Calculated properties

DFT-PBEsol predicts that ordered PbS0.5Se0.5 in R-3m has a formation energy of -0.54 eV per atom.

DFT-PBEsol predicts that FeGeSi in Ima2 has a lattice constant a of 4.809 Å, a lattice constant b of 5.692 Å, a lattice constant c of 5.685 Å, a density of 6.682 g/cm³, a mean distance to the nearest neighbour of 2.433 Å and a shortest distance between two atoms of 2.405 Å.

AM05 gives an O atom occupying a N lattice site (site 1 of 3) in ordered Hf0.4Ti0.6N in C2/m (substitution level 1/15) (remark: doubtful: it includes the strain energy of another functional's geometry) a substitution energy of -1.32 eV.

PBE+D3(BJ) predicts that vulcanite (CuTe) has a density of states within about 0.2 eV of the Fermi level of 0.369 states/eV per atom and a mean Fermi velocity of 6.774 10⁵ m/s.